[LDA] TiS2 (No. 164), sheet, 1 layer thick (remark: doubtful): E_vac − EF = 5.98 eV
[PBEsol] FeV (No. 221), (1 1 0) slab, 8.0 Å thick layer: E_vac − EF = 4.60 eV
[optB86b-vdW] Nb (Im-3m), (001) surface, 6.6 Å film: E_vac − EF = 3.86 eV; vs experiment: work function = 4.02 eV (bcc, single crystal, (001) face)
[PBE] Ti, (10-10) film, about 11 Å thick: E_vac − EF = 3.51 eV